Relaxed structures from a DFT study of an adatom of Cr on free-standing monolayer InSe

They can include metastable forms and reference structures, such as a clean host or a free molecule. Learned potentials proposed many of the starting structures, and made any amorphous part.

A slab (CrIn72Se72, charge +1, net moment 5 μB), relaxed in r2SCAN+rVV10:
145
Lattice="24.0428 0 0 -12.0214 20.8217 0 0 0 21" pbc="T T F"
Se 20.037 2.353 7.241
Se 3.975 16.175 7.241
Se 8.015 16.171 7.222
Se 12.057 16.175 7.241
Se 5.992 19.677 7.219
Se 10.041 19.678 7.224
Se 0.008 2.326 7.286
Se 4.011 2.316 7.298
Se 8.015 2.314 7.298
Se 12.019 2.316 7.296
Se 16.023 2.325 7.286
Se -2 5.795 7.288
Se 2.006 5.787 7.296
Se 6.012 5.784 7.299
Se 10.018 5.784 7.298
Se 14.024 5.787 7.295
Se 18.031 5.795 7.287
Se -4.006 9.258 7.291
Se 0 9.255 7.293
Se 4.007 9.252 7.295
Se 8.015 9.25 7.297
Se 12.024 9.251 7.295
Se 16.03 9.255 7.293
Se -6.007 12.723 7.291
Se -2.006 12.723 7.29
Se 1.996 12.717 7.287
Se 6.005 12.713 7.285
Se 10.025 12.713 7.286
Se 14.034 12.717 7.288
Se -8.002 16.192 7.288
Se -4.006 16.194 7.293
Se -0.01 16.191 7.287
Se -10.003 19.665 7.286
Se -6.006 19.665 7.296
Se -2.006 19.665 7.295
Se 1.991 19.665 7.285
In 20.036 0.019 8.439
In 5.996 17.343 8.439
In 10.036 17.341 8.438
In 0.011 0.006 8.528
In 16.022 0.004 8.525
In -2.001 3.484 8.55
In 18.032 3.484 8.549
In 3.997 13.873 8.549
In 8.015 13.871 8.526
In 12.033 13.873 8.549
In -10.004 17.346 8.55
In 1.992 17.346 8.548
In 4.021 0.005 8.571
In 8.016 0.003 8.574
In 12.01 0.006 8.57
In 2.015 3.479 8.571
In 6.016 3.473 8.576
In 10.015 3.473 8.575
In 14.015 3.479 8.57
In -4.006 6.949 8.565
In 0.005 6.946 8.571
In 4.011 6.94 8.574
In 8.015 6.936 8.576
In 12.02 6.939 8.574
In 16.026 6.946 8.57
In -6.009 10.412 8.569
In -2.004 10.412 8.569
In 2.002 10.406 8.57
In 6.01 10.398 8.57
In 10.021 10.398 8.571
In 14.029 10.406 8.57
In -8.006 13.877 8.565
In -4.006 13.88 8.569
In -0.006 13.877 8.564
In -6.004 17.352 8.571
In -2.008 17.352 8.57
In 20.036 0.072 11.215
In 5.951 17.317 11.215
In 10.082 17.315 11.215
In 0.095 0.055 11.321
In 15.938 0.053 11.319
In -1.997 3.485 11.336
In 18.027 3.486 11.335
In -4.007 6.947 11.35
In 8.015 13.774 11.32
In -0.005 13.878 11.35
In 3.998 13.869 11.335
In 12.033 13.868 11.336
In -10.001 17.349 11.336
In 1.989 17.349 11.335
In 4.031 0.006 11.358
In 8.016 0.003 11.36
In 12.001 0.007 11.357
In 2.021 3.487 11.358
In 6.017 3.473 11.362
In 10.014 3.473 11.362
In 14.009 3.487 11.357
In 0.003 6.946 11.356
In 4.011 6.94 11.36
In 8.015 6.935 11.362
In 12.02 6.939 11.36
In 16.027 6.945 11.356
In -6.009 10.412 11.355
In -2.004 10.412 11.355
In 2.002 10.407 11.356
In 6.006 10.389 11.357
In 10.025 10.388 11.357
In 14.029 10.406 11.356
In -8.007 13.878 11.35
In -4.006 13.88 11.355
In -6.004 17.351 11.356
In -2.007 17.351 11.356
Se 8.015 16.222 12.523
Se 6.036 19.651 12.525
Se 9.995 19.651 12.522
Se 0 2.325 12.63
Se 4.009 2.314 12.638
Se 8.015 2.313 12.64
Se 12.021 2.315 12.638
Se 16.031 2.323 12.627
Se 20.036 2.299 12.6
Se -2.005 5.781 12.626
Se 2.004 5.789 12.639
Se 6.011 5.784 12.64
Se 10.02 5.784 12.64
Se 14.027 5.788 12.639
Se 18.035 5.781 12.627
Se -4.006 9.254 12.632
Se -0.001 9.256 12.635
Se 4.004 9.253 12.639
Se 8.015 9.253 12.638
Se 12.027 9.253 12.639
Se 16.031 9.255 12.635
Se -6.01 12.725 12.632
Se -2.002 12.725 12.632
Se 2.006 12.729 12.626
Se 6.002 12.721 12.629
Se 10.028 12.72 12.628
Se 14.024 12.728 12.626
Se -8.017 16.195 12.627
Se -4.006 16.193 12.635
Se 0.005 16.195 12.626
Se 4.021 16.203 12.6
Se 12.01 16.201 12.601
Se -10.008 19.658 12.63
Se -6.006 19.662 12.639
Se -2.005 19.662 12.639
Se 1.997 19.659 12.628
Cr 8.016 18.508 13.781

A slab (CrIn72Se72, charge +1, net moment 5 μB), relaxed in r2SCAN+rVV10:
145
Lattice="24.0428 0 0 -12.0214 20.8217 0 0 0 21" pbc="T T F"
Se 4.024 2.323 7.25
Se 20.019 2.323 7.247
Se 0.001 2.395 7.157
Se 12.021 16.174 7.246
Se -9.947 19.624 7.159
Se 9.949 19.624 7.158
Se 8.023 2.315 7.285
Se 12.021 2.312 7.292
Se 16.02 2.314 7.285
Se -2.01 5.805 7.27
Se 2.011 5.806 7.27
Se 6.016 5.791 7.285
Se 10.02 5.785 7.292
Se 14.022 5.785 7.292
Se 18.027 5.79 7.284
Se -4.008 9.259 7.288
Se 0 9.264 7.283
Se 4.009 9.26 7.289
Se 8.013 9.254 7.292
Se 12.021 9.251 7.292
Se 16.029 9.254 7.291
Se -6.006 12.72 7.287
Se -2.002 12.725 7.289
Se 2.002 12.725 7.29
Se 6.006 12.72 7.289
Se 10.014 12.716 7.286
Se 14.028 12.716 7.284
Se -7.999 16.178 7.271
Se -3.999 16.189 7.282
Se 0 16.193 7.289
Se 3.998 16.189 7.284
Se 7.998 16.177 7.268
Se -5.988 19.66 7.269
Se -1.997 19.663 7.288
Se 1.998 19.663 7.289
Se 5.988 19.659 7.269
In 0.001 0.001 8.197
In 4.023 0.003 8.498
In 20.021 0.003 8.496
In 2.014 3.482 8.497
In 18.018 3.478 8.549
In 22.029 3.48 8.496
In 0 6.953 8.548
In 12.022 13.865 8.549
In -5.999 17.345 8.547
In 5.999 17.344 8.547
In 10.013 17.335 8.495
In 14.028 17.336 8.496
In 8.029 0.003 8.56
In 12.022 0.001 8.57
In 16.015 0.002 8.56
In 6.026 3.479 8.55
In 10.024 3.474 8.568
In 14.019 3.474 8.568
In 8.021 6.944 8.568
In 12.021 6.94 8.571
In 16.022 6.943 8.567
In 4.017 6.951 8.561
In 20.026 6.951 8.56
In -6.012 10.41 8.568
In -2.005 10.414 8.565
In 2.004 10.415 8.566
In 6.012 10.41 8.57
In 10.018 10.403 8.568
In 14.024 10.403 8.567
In -4.005 13.878 8.565
In 0 13.881 8.567
In 4.004 13.878 8.566
In 8.009 13.868 8.561
In 16.033 13.866 8.56
In -2 17.35 8.565
In 1.999 17.349 8.566
In 0.002 0.001 10.95
In 4.06 0.039 11.289
In 8.027 0.003 11.346
In 16.017 0.003 11.346
In 19.983 0.039 11.286
In 2.064 3.496 11.288
In 6.039 3.486 11.338
In 18.005 3.486 11.337
In 21.979 3.494 11.287
In 0 6.946 11.331
In 4.016 6.949 11.347
In 20.026 6.949 11.346
In 12.022 13.85 11.337
In 8.01 13.869 11.347
In 16.033 13.868 11.346
In -6.006 17.349 11.33
In 6.006 17.348 11.331
In 10.026 17.284 11.287
In 14.014 17.285 11.287
In 12.022 0 11.356
In 10.026 3.474 11.354
In 14.018 3.474 11.354
In 8.021 6.945 11.355
In 12.022 6.94 11.357
In 16.021 6.944 11.353
In -6.011 10.41 11.355
In -2.004 10.413 11.351
In 2.003 10.413 11.352
In 6.011 10.41 11.357
In 10.018 10.402 11.354
In 14.025 10.402 11.353
In -4.006 13.88 11.35
In 0 13.881 11.353
In 4.005 13.88 11.352
In -2.002 17.349 11.351
In 2.001 17.35 11.351
Se 0 2.243 12.476
Se -10.078 19.699 12.475
Se 10.08 19.7 12.47
Se 4.012 2.316 12.604
Se 8.015 2.313 12.626
Se 12.022 2.312 12.634
Se 16.028 2.313 12.626
Se 20.032 2.315 12.604
Se -2 5.766 12.603
Se 1.999 5.768 12.606
Se 6.011 5.784 12.627
Se 10.018 5.783 12.634
Se 14.026 5.783 12.634
Se 18.032 5.784 12.626
Se -0.001 9.244 12.624
Se -4.005 9.252 12.63
Se 4.004 9.252 12.631
Se 8.013 9.254 12.635
Se 12.022 9.254 12.634
Se 16.03 9.254 12.633
Se -6.01 12.727 12.63
Se -2.005 12.724 12.629
Se 2.003 12.724 12.63
Se 6.011 12.727 12.631
Se 10.018 12.724 12.625
Se 14.026 12.723 12.625
Se -8.027 16.206 12.602
Se -4.016 16.199 12.623
Se -0.001 16.195 12.63
Se 4.015 16.199 12.623
Se 8.026 16.207 12.606
Se 12.02 16.189 12.606
Se -6.026 19.669 12.605
Se -2.006 19.663 12.63
Se 2.007 19.663 12.631
Se 6.027 19.669 12.605
Cr 0.003 -0.002 13.843

A slab (CrIn72Se72, charge +2, net moment 4 μB), relaxed in HSE06:
145
Lattice="24.2335 0 0 -12.1167 20.9868 0 0 0 21" pbc="T T F"
Se 0.007 2.442 7.23
Se -9.996 19.772 7.212
Se 9.987 19.758 7.201
Se 4.076 2.356 7.335
Se 8.099 2.336 7.388
Se 12.123 2.331 7.402
Se 16.148 2.333 7.399
Se 20.173 2.343 7.371
Se 6.071 5.848 7.392
Se 10.106 5.836 7.401
Se 14.139 5.833 7.407
Se 18.172 5.839 7.406
Se -2.027 5.851 7.403
Se 2.03 5.86 7.384
Se -4.04 9.329 7.417
Se -0.002 9.334 7.404
Se 4.04 9.335 7.406
Se 8.08 9.334 7.404
Se 12.12 9.329 7.407
Se 16.159 9.33 7.413
Se -6.056 12.821 7.412
Se -2.021 12.822 7.41
Se 2.015 12.822 7.407
Se 6.052 12.821 7.405
Se 10.093 12.818 7.399
Se 14.142 12.818 7.402
Se -8.061 16.305 7.391
Se -4.031 16.316 7.396
Se -0.003 16.319 7.405
Se 4.024 16.314 7.396
Se 8.052 16.299 7.383
Se 12.114 16.3 7.367
Se -6.025 19.815 7.373
Se -2.011 19.818 7.4
Se 2.013 19.818 7.404
Se 6.025 19.811 7.384
In 12.106 20.975 8.088
In 4.071 0.018 8.541
In 8.105 0.01 8.647
In 2.053 3.515 8.551
In 6.1 3.522 8.628
In 18.144 3.515 8.648
In 22.206 3.505 8.567
In 0.004 7.016 8.647
In 12.116 13.956 8.644
In -10.092 17.482 8.554
In -6.037 17.483 8.636
In 6.033 17.475 8.639
In 10.08 17.472 8.559
In 8.053 20.982 8.561
In 12.118 0.004 8.661
In 16.13 0.006 8.656
In 10.116 3.509 8.654
In 14.129 3.506 8.66
In 4.061 7.014 8.655
In 8.097 7.007 8.657
In 12.121 6.999 8.663
In 16.146 7.002 8.667
In 20.176 7.01 8.67
In -6.06 10.492 8.673
In -2.02 10.498 8.668
In 2.02 10.498 8.664
In 6.062 10.492 8.665
In 10.101 10.484 8.661
In 14.137 10.483 8.665
In -4.034 13.988 8.664
In -0.002 13.989 8.664
In 4.031 13.985 8.661
In 8.07 13.967 8.656
In 16.16 13.969 8.662
In -2.014 17.487 8.658
In 2.01 17.485 8.66
In 12.053 20.942 10.85
In 4.153 0.106 11.349
In 8.103 0.012 11.45
In 20.102 0.052 11.372
In 2.172 3.54 11.359
In 6.137 3.542 11.432
In 22.087 3.524 11.382
In 0.005 6.996 11.443
In 12.113 13.926 11.447
In 10.097 17.385 11.371
In 14.1 17.369 11.37
In -6.053 17.492 11.432
In 6.04 17.479 11.436
In 12.117 0.004 11.463
In 16.131 0.006 11.458
In 10.122 3.51 11.456
In 14.124 3.507 11.463
In 18.113 3.528 11.451
In 4.062 7.009 11.457
In 8.1 7.011 11.459
In 12.121 6.999 11.465
In 16.144 7.005 11.47
In 20.178 7.003 11.473
In -2.018 10.493 11.469
In 2.018 10.492 11.465
In 6.062 10.491 11.467
In 10.099 10.481 11.464
In 14.138 10.481 11.468
In 18.173 10.493 11.475
In -4.038 13.992 11.465
In -0.003 13.989 11.465
In 4.032 13.987 11.462
In 8.071 13.968 11.458
In 16.155 13.974 11.464
In -2.021 17.488 11.459
In 2.012 17.485 11.461
Se 0.047 2.163 12.473
Se -10.21 19.945 12.469
Se 10.199 19.883 12.519
Se 8.095 2.337 12.712
Se 12.12 2.331 12.723
Se 16.147 2.329 12.724
Se 20.17 2.324 12.696
Se 4.087 2.354 12.693
Se -2.005 5.781 12.699
Se 2.02 5.789 12.689
Se 6.073 5.839 12.715
Se 10.103 5.832 12.721
Se 14.136 5.83 12.726
Se 18.17 5.829 12.73
Se -4.034 9.321 12.731
Se 0.001 9.304 12.719
Se 4.037 9.322 12.722
Se 8.08 9.331 12.725
Se 12.118 9.329 12.726
Se 16.156 9.329 12.732
Se -6.062 12.835 12.727
Se -2.023 12.824 12.723
Se 2.017 12.821 12.721
Se 6.057 12.829 12.722
Se 10.094 12.822 12.722
Se 14.135 12.825 12.726
Se -4.058 16.336 12.712
Se -0.006 16.323 12.719
Se 4.044 16.326 12.714
Se 8.092 16.342 12.689
Se 12.102 16.312 12.688
Se -8.11 16.361 12.688
Se -6.09 19.84 12.679
Se -2.026 19.821 12.717
Se 2.02 19.818 12.721
Se 6.079 19.823 12.69
Cr 0.081 0.047 13.799

A slab (CrIn72Se72, charge +1, net moment 5 μB), relaxed in HSE06:
145
Lattice="24.2335 0 0 -12.1167 20.9868 0 0 0 21" pbc="T T F"
Se 20.195 2.371 7.205
Se 4.006 16.303 7.205
Se 8.079 16.299 7.19
Se 12.151 16.304 7.206
Se 6.038 19.833 7.187
Se 10.118 19.833 7.188
Se 0.008 2.341 7.255
Se 4.043 2.334 7.265
Se 8.078 2.333 7.266
Se 12.113 2.334 7.265
Se 16.149 2.341 7.254
Se -2.016 5.839 7.252
Se 2.023 5.831 7.262
Se 6.06 5.829 7.266
Se 10.096 5.829 7.267
Se 14.133 5.831 7.262
Se 18.172 5.839 7.252
Se -4.038 9.33 7.254
Se 0.001 9.327 7.258
Se 4.04 9.324 7.263
Se 8.078 9.323 7.265
Se 12.117 9.324 7.262
Se 16.156 9.327 7.257
Se -6.055 12.823 7.254
Se -2.022 12.823 7.254
Se 2.013 12.817 7.252
Se 6.055 12.814 7.254
Se 10.101 12.814 7.254
Se 14.144 12.817 7.251
Se -8.067 16.32 7.251
Se -4.038 16.323 7.257
Se -0.01 16.32 7.252
Se -10.085 19.823 7.253
Se -6.055 19.822 7.262
Se -2.022 19.823 7.262
Se 2.008 19.823 7.253
In 20.195 0.02 8.38
In 6.042 17.479 8.381
In 10.115 17.48 8.382
In 0.007 0.003 8.473
In 4.052 0.005 8.516
In 8.078 0.003 8.519
In 12.105 0.006 8.517
In 16.149 0.004 8.473
In -2.017 3.511 8.493
In 2.031 3.505 8.517
In 6.063 3.5 8.522
In 10.093 3.5 8.522
In 14.125 3.505 8.517
In 18.173 3.511 8.493
In -4.039 7.002 8.507
In 0.004 7 8.514
In 4.042 6.994 8.52
In 8.078 6.99 8.523
In 12.114 6.994 8.52
In 16.152 7 8.513
In -6.057 10.493 8.51
In -2.02 10.493 8.511
In 2.018 10.488 8.514
In 6.058 10.48 8.517
In 10.099 10.479 8.517
In 14.139 10.488 8.513
In -8.071 13.987 8.506
In -4.038 13.99 8.51
In -0.006 13.987 8.507
In 4.029 13.983 8.492
In 8.078 13.982 8.474
In 12.128 13.982 8.491
In -10.084 17.484 8.491
In -6.052 17.49 8.513
In -2.025 17.49 8.513
In 2.007 17.484 8.492
In 20.195 0.064 11.168
In 6.003 17.457 11.169
In 10.154 17.457 11.17
In 0.087 0.049 11.282
In 4.06 0.006 11.317
In 8.078 0.003 11.32
In 12.097 0.006 11.318
In 16.07 0.049 11.282
In -2.015 3.511 11.294
In 2.036 3.512 11.318
In 6.063 3.5 11.323
In 10.093 3.5 11.323
In 14.121 3.512 11.318
In 18.17 3.511 11.294
In -4.038 7.001 11.306
In 0.003 6.999 11.313
In 4.042 6.994 11.32
In 8.078 6.99 11.323
In 12.114 6.994 11.32
In 16.153 6.999 11.313
In -6.057 10.493 11.31
In -2.02 10.494 11.311
In 2.017 10.489 11.314
In 6.054 10.472 11.318
In 10.102 10.472 11.318
In 14.139 10.489 11.313
In 8.078 13.89 11.283
In -8.072 13.988 11.306
In -4.038 13.99 11.31
In -0.005 13.988 11.306
In 4.03 13.98 11.293
In 12.127 13.979 11.292
In -10.081 17.487 11.291
In -6.053 17.489 11.313
In -2.024 17.489 11.313
In 2.005 17.487 11.292
Se 20.195 2.314 12.533
Se 4.054 16.332 12.531
Se 12.104 16.331 12.53
Se 8.078 16.361 12.457
Se 6.092 19.803 12.459
Se 10.065 19.803 12.458
Se -0.003 2.339 12.567
Se 4.04 2.332 12.577
Se 8.078 2.331 12.579
Se 12.117 2.332 12.577
Se 16.159 2.339 12.567
Se -2.021 5.825 12.562
Se 2.018 5.833 12.577
Se 6.058 5.83 12.579
Se 10.098 5.83 12.579
Se 14.138 5.833 12.576
Se 18.177 5.825 12.561
Se -4.039 9.326 12.566
Se -0.002 9.328 12.57
Se 4.035 9.327 12.577
Se 8.078 9.327 12.577
Se 12.122 9.327 12.576
Se 16.158 9.328 12.569
Se -6.059 12.825 12.566
Se -2.018 12.825 12.566
Se 2.022 12.829 12.562
Se 6.05 12.824 12.568
Se 10.107 12.824 12.568
Se 14.134 12.829 12.561
Se -8.082 16.323 12.561
Se -4.039 16.321 12.569
Se 0.005 16.323 12.562
Se -10.092 19.814 12.567
Se -6.055 19.817 12.576
Se -2.022 19.817 12.576
Se 2.014 19.814 12.567
Cr 8.083 18.651 13.813

A slab (CrIn72Se72, charge +1, net moment 5 μB), relaxed in HSE06:
145
Lattice="24.2335 0 0 -12.1167 20.9868 0 0 0 21" pbc="T T F"
Se 0 2.406 7.126
Se -10.032 19.783 7.125
Se 10.033 19.783 7.127
Se 4.053 2.34 7.21
Se 8.085 2.332 7.237
Se 12.117 2.331 7.241
Se 16.15 2.332 7.237
Se 20.181 2.34 7.21
Se -2.024 5.846 7.228
Se 2.025 5.846 7.228
Se 6.062 5.835 7.237
Se 10.099 5.831 7.241
Se 14.135 5.83 7.24
Se 18.172 5.835 7.237
Se -4.039 9.331 7.241
Se 0 9.334 7.237
Se 4.04 9.331 7.241
Se 8.077 9.328 7.241
Se 12.117 9.326 7.24
Se 16.157 9.328 7.241
Se -6.055 12.822 7.24
Se -2.018 12.825 7.241
Se 2.019 12.826 7.241
Se 6.056 12.822 7.241
Se 10.095 12.819 7.237
Se 14.139 12.819 7.237
Se -8.066 16.31 7.227
Se -4.033 16.319 7.236
Se 0.001 16.322 7.241
Se 4.034 16.32 7.237
Se 8.067 16.31 7.228
Se 12.117 16.307 7.21
Se -6.041 19.817 7.227
Se -2.015 19.82 7.24
Se 2.016 19.82 7.241
Se 6.042 19.817 7.228
In 0.001 0 8.15
In 4.053 0.004 8.439
In 20.181 0.004 8.44
In 2.03 3.508 8.44
In 22.204 3.508 8.44
In 10.094 17.475 8.44
In 14.14 17.475 8.438
In 8.091 0.003 8.491
In 12.117 0.001 8.497
In 16.143 0.003 8.492
In 6.074 3.506 8.482
In 10.104 3.502 8.495
In 14.131 3.502 8.495
In 18.161 3.506 8.483
In 0 7.007 8.483
In 4.049 7.005 8.492
In 8.085 6.999 8.495
In 12.117 6.996 8.497
In 16.15 6.998 8.495
In 20.186 7.005 8.492
In -6.059 10.492 8.497
In -2.02 10.497 8.495
In 2.021 10.497 8.496
In 6.06 10.493 8.498
In 10.098 10.486 8.495
In 14.136 10.486 8.495
In -4.036 13.989 8.495
In 0.001 13.991 8.497
In 4.037 13.989 8.496
In 8.075 13.978 8.492
In 12.117 13.974 8.482
In 16.16 13.978 8.491
In -6.048 17.483 8.481
In -2.016 17.488 8.495
In 2.017 17.488 8.495
In 6.049 17.483 8.483
In 0 0 10.915
In 4.087 0.04 11.244
In 20.147 0.04 11.246
In 2.078 3.519 11.245
In 22.156 3.519 11.245
In 10.109 17.428 11.246
In 14.126 17.427 11.244
In 8.09 0.004 11.291
In 12.117 0.002 11.298
In 16.145 0.004 11.292
In 6.089 3.515 11.284
In 10.106 3.502 11.295
In 14.129 3.502 11.295
In 18.145 3.515 11.285
In 0 7 11.28
In 4.049 7.003 11.292
In 8.086 7 11.296
In 12.117 6.996 11.297
In 16.148 7 11.295
In 20.186 7.003 11.292
In -6.059 10.492 11.297
In -2.019 10.495 11.295
In 2.02 10.495 11.295
In 6.06 10.493 11.298
In 10.098 10.484 11.296
In 14.137 10.484 11.295
In -4.037 13.99 11.295
In 0 13.991 11.296
In 4.038 13.99 11.295
In 8.076 13.979 11.293
In 12.117 13.957 11.284
In 16.158 13.979 11.291
In -6.054 17.487 11.279
In -2.018 17.488 11.295
In 2.019 17.488 11.295
In 6.055 17.487 11.281
Se 0 2.254 12.409
Se -10.164 19.859 12.407
Se 10.166 19.86 12.409
Se 4.048 2.337 12.535
Se 8.081 2.333 12.549
Se 16.153 2.333 12.55
Se 20.186 2.337 12.535
Se -2.016 5.814 12.533
Se 2.017 5.814 12.533
Se 6.061 5.831 12.55
Se 18.173 5.832 12.55
Se 0 9.319 12.547
Se 10.097 12.822 12.55
Se 14.137 12.822 12.549
Se -8.09 16.333 12.532
Se -4.046 16.327 12.546
Se 4.047 16.327 12.547
Se 8.091 16.333 12.533
Se 12.117 16.313 12.535
Se -6.073 19.826 12.532
Se 6.074 19.826 12.533
Se 12.117 2.332 12.554
Se 10.098 5.83 12.553
Se 14.136 5.83 12.553
Se -4.037 9.326 12.552
Se 4.038 9.326 12.552
Se 8.078 9.328 12.554
Se 12.117 9.327 12.553
Se 16.156 9.327 12.554
Se -6.059 12.827 12.552
Se -2.02 12.825 12.551
Se 2.02 12.825 12.551
Se 6.059 12.827 12.553
Se 0 16.324 12.551
Se -2.021 19.82 12.552
Se 2.022 19.82 12.552
Cr 0.003 -0.001 13.875

A slab (CrIn72Se72, net moment 6 μB), relaxed in HSE06:
145
Lattice="24.2335 0 0 -12.1167 20.9868 0 0 0 21" pbc="T T F"
Se 4.045 2.347 7.204
Se 8.081 2.334 7.218
Se 12.117 2.332 7.218
Se 16.152 2.334 7.218
Se 20.188 2.347 7.205
Se 0 2.365 7.175
Se -2.022 5.841 7.209
Se 2.022 5.841 7.209
Se 6.06 5.832 7.216
Se 10.098 5.829 7.218
Se 14.136 5.829 7.218
Se 18.173 5.832 7.216
Se -4.038 9.328 7.214
Se 0 9.332 7.211
Se 4.038 9.328 7.215
Se 8.076 9.324 7.216
Se 12.117 9.323 7.218
Se 16.157 9.324 7.216
Se -6.049 12.817 7.208
Se -2.016 12.823 7.21
Se 2.016 12.823 7.211
Se 6.049 12.817 7.21
Se 10.087 12.812 7.205
Se 14.146 12.812 7.204
Se -8.049 16.306 7.175
Se -4.028 16.319 7.208
Se 0 16.322 7.214
Se 4.028 16.319 7.21
Se 8.048 16.306 7.175
Se 12.116 16.3 7.163
Se -10.078 19.831 7.164
Se -6.042 19.819 7.204
Se -2.016 19.821 7.215
Se 2.016 19.821 7.216
Se 6.042 19.819 7.205
Se 10.078 19.832 7.164
In 0 0.015 8.364
In 4.054 0.008 8.438
In 20.181 0.008 8.438
In -8.069 13.981 8.45
In 12.117 13.975 8.437
In -10.084 17.48 8.364
In -6.046 17.486 8.449
In 10.084 17.481 8.364
In 8.087 0.003 8.469
In 12.117 0.002 8.473
In 16.146 0.003 8.47
In -2.023 3.51 8.45
In 2.023 3.51 8.45
In 6.066 3.504 8.469
In 10.101 3.5 8.473
In 14.132 3.5 8.473
In 18.167 3.504 8.469
In -4.042 6.999 8.469
In 0 7.003 8.464
In 4.042 6.999 8.469
In 8.08 6.994 8.473
In 12.117 6.991 8.473
In 16.154 6.994 8.473
In -6.057 10.489 8.468
In -2.018 10.494 8.467
In 2.018 10.494 8.468
In 6.056 10.488 8.47
In 10.095 10.483 8.47
In 14.138 10.483 8.469
In -4.032 13.987 8.463
In 0 13.99 8.468
In 4.032 13.987 8.464
In 8.069 13.982 8.451
In -2.015 17.49 8.468
In 2.014 17.49 8.469
In 6.046 17.486 8.451
In -0.001 0.052 11.16
In -10.054 17.462 11.16
In 10.052 17.463 11.16
In 4.108 0.04 11.254
In 8.099 0.003 11.27
In 12.117 0.001 11.274
In 16.134 0.003 11.271
In 20.127 0.04 11.254
In -2.027 3.51 11.252
In 2.027 3.51 11.252
In 6.072 3.515 11.271
In 10.102 3.5 11.274
In 14.131 3.5 11.274
In 18.161 3.515 11.271
In -4.042 6.999 11.27
In 0 7.002 11.264
In 4.041 7 11.27
In 8.079 6.995 11.274
In 12.117 6.99 11.274
In 16.155 6.995 11.274
In -6.056 10.489 11.269
In -2.018 10.494 11.268
In 2.018 10.494 11.269
In 6.056 10.489 11.27
In 10.089 10.473 11.271
In 14.144 10.473 11.271
In 12.117 13.913 11.254
In -8.07 13.978 11.251
In -4.034 13.988 11.263
In 0 13.99 11.268
In 4.033 13.988 11.265
In 8.07 13.978 11.253
In -6.044 17.489 11.251
In -2.015 17.489 11.269
In 2.014 17.489 11.27
In 6.043 17.489 11.252
Se 0 2.322 12.495
Se 4.042 2.348 12.523
Se 8.079 2.333 12.525
Se 12.116 2.331 12.53
Se 16.154 2.333 12.526
Se 20.192 2.348 12.523
Se -2.018 5.828 12.518
Se 2.018 5.828 12.518
Se 6.057 5.837 12.531
Se 10.097 5.83 12.53
Se 14.136 5.83 12.53
Se 18.176 5.837 12.532
Se -4.036 9.329 12.525
Se 0 9.328 12.524
Se 4.036 9.329 12.525
Se 8.071 9.324 12.532
Se 12.117 9.325 12.526
Se 16.163 9.325 12.531
Se -6.058 12.827 12.517
Se -2.019 12.825 12.523
Se 2.018 12.825 12.524
Se 6.058 12.827 12.519
Se 10.085 12.815 12.523
Se 14.149 12.815 12.523
Se -8.086 16.328 12.493
Se -4.041 16.322 12.517
Se -0.001 16.32 12.525
Se 4.04 16.322 12.518
Se 8.085 16.328 12.495
Se 12.116 16.362 12.462
Se -10.131 19.802 12.458
Se -6.043 19.815 12.523
Se -2.014 19.816 12.531
Se 2.013 19.816 12.532
Se 6.043 19.815 12.523
Se 10.132 19.802 12.461
Cr 12.119 18.653 13.837
